Simulation summary

Compound  Symmetry  Case  experiment  Functional  Remark  Result
Be2ZnTe3  Cc  neutral zinc antisite on the beryllium site (ZnBe) (site 1 of 2), 36-atom cell  -  r2SCAN+D4  -  computed widest gap near the Fermi level 2.368 eV; computed gap between filled and empty levels 2.368 eV
Ge2Sb4STe7  Cm  neutral Te vacancy (site 4 of 7), 42-atom cell  -  r2SCANh  doubtful  computed widest gap near the Fermi level 0.288 eV; computed gap between filled and empty levels 0.288 eV
Rb2LaBiSe4  P2/m  neutral Bi-on-La antisite, 32-atom cell  -  DD-r2SCANH  -  computed widest gap near the Fermi level 2.716 eV; computed gap between filled and empty levels 2.716 eV
Na6P2SbSe7  Cm  close pair  -  DFT-r2SCAN  -  computed widest gap near the Fermi level 0.513 eV; computed gap between filled and empty levels 0.513 eV
ilmenite-type ZnSiO3  -  platinum-on-zinc substitution (PtZn), 12.5% Pt  -  RS-DDH  -  computed widest gap near the Fermi level 4.353 eV; computed gap between filled and empty levels 4.353 eV; net spin moment of the cell 2 μB; largest spin moment on one atom 1.343 μB
YSc2GaN4  R3m  neutral yttrium antisite on the scandium site (YSc) (site 3 of 4), 48-atom cell  -  r2SCAN0  -  computed widest gap near the Fermi level 2.208 eV; computed gap between filled and empty levels 2.208 eV
Cd5ZnSTe5  Pmm2  neutral cadmium-site vacancy (VCd) (site 3 of 5), 24-atom cell  -  DFT-HSE06  -  computed widest gap near the Fermi level 1.726 eV; computed gap between filled and empty levels 1.726 eV
HfSn2S6  P-3m1  -  -  HSE06+D3(BJ)  -  computed widest gap near the Fermi level 2.023 eV; computed gap between filled and empty levels 2.023 eV
Ca2GeP2  Cmc21  neutral P interstitial, 30-atom cell  -  r2SCAN+D3(BJ)-ATM  -  computed widest gap near the Fermi level 0.473 eV; computed gap between filled and empty levels 0.000 eV
Ac2O3  P-3m1  neutral O vacancy (4-fold site), 30-atom cell  -  DFT-r2SCAN  -  computed widest gap near the Fermi level 2.856 eV; computed gap between filled and empty levels 0.781 eV
YLuSc2O6  R3  -  -  DD-RSH-CAM  -  computed widest gap near the Fermi level 7.704 eV; computed gap between filled and empty levels 7.704 eV
Nb2Tl5S4Br9  Immm  I substituting for Br (site 1 of 3), 11.1% I  -  DFT-PBEsol  -  computed widest gap near the Fermi level 1.612 eV; computed gap between filled and empty levels 1.612 eV
TaNbO5  P2/m  -  -  OFR2  -  computed widest gap near the Fermi level 1.866 eV; computed gap between filled and empty levels 1.866 eV
ordered Mg0.5Zn1.5SiO4  Imm2  lithium-on-magnesium substitution (LiMg), 1 in 4  -  DFT-r2SCAN  -  computed widest gap near the Fermi level 3.063 eV; computed gap between filled and empty levels 0.000 eV
InPS3Se  P1  thallium-on-indium substitution (TlIn), 16.7% Tl  -  DFT-HSE06  -  computed widest gap near the Fermi level 2.549 eV; computed gap between filled and empty levels 2.549 eV
CsMgAgSe2  C2/m  neutral magnesium-site vacancy (VMg), 30-atom cell  -  DFT-HSE06  -  computed widest gap near the Fermi level 2.240 eV; computed gap between filled and empty levels 2.240 eV
Sr3CaO4  Pm-3m  S substituting for O (next to 6 Sr), 1 in 16  -  DFT-r2SCAN  -  computed widest gap near the Fermi level 3.632 eV; computed gap between filled and empty levels 3.632 eV
ordered Ga0.625Al0.375P0.375As0.625  P3m1  indium-on-gallium substitution (InGa) (site 1 of 5), 1 in 15  -  r2SCANh  -  computed widest gap near the Fermi level 1.837 eV; computed gap between filled and empty levels 1.837 eV
PtAgO2  C2/m  rhodium-on-platinum substitution (RhPt), 1 in 6  -  DFT-HSE06  -  computed widest gap near the Fermi level 1.017 eV; computed gap between filled and empty levels 0.000 eV
ordered Sc0.375Ga0.375Al0.25N  P-4  -  -  DFT-HSE06  -  computed widest gap near the Fermi level 4.091 eV; computed gap between filled and empty levels 4.091 eV
Ga2SiS  I-42d  antimony-on-silicon substitution (SbSi), 6.25% Sb  -  PBEsol+D3  -  computed widest gap near the Fermi level 1.304 eV; computed gap between filled and empty levels 0.000 eV
andalusite (Al2SiO5)  -  -  band gap = 9.2 eV (andalusite, 300 K, normal-incidence specular reflectance)  DD-RSH-CAM  -  computed widest gap near the Fermi level 9.516 eV; computed gap between filled and empty levels 9.516 eV
Rb2AgBiCl6  I4/m  -  -  DFT-HSE06  -  computed widest gap near the Fermi level 3.190 eV; computed gap between filled and empty levels 3.190 eV
ordered GaP0.125As0.75Sb0.125  Pm  -  -  DFT-HSE06  -  computed widest gap near the Fermi level 0.942 eV; computed gap between filled and empty levels 0.942 eV